Computed values

C on O's site next to N on O's site in α-quartz SiO2 (P3221) (charge 0, spin 1/2, about C1 symmetry, nucleus: O with 2 Si at 1.61 to 1.62 Å, 2.75 Å from the atom with the most spin) was studied in DFT-HSE06, where its isotropic ¹⁷O hyperfine coupling a equals -5.18 MHz, its axial ¹⁷O hyperfine coupling b (A∥ = a + 2b) equals -3.39 MHz, its quadrupole coupling eQVzz/h of ¹⁷O equals -5.02 MHz, its field-gradient asymmetry η equals 0.33, its net spin on the atom (in its Voronoi cell) equals 0.019 electrons and its net s spin on the atom (in its PAW sphere) equals 0.001 electrons.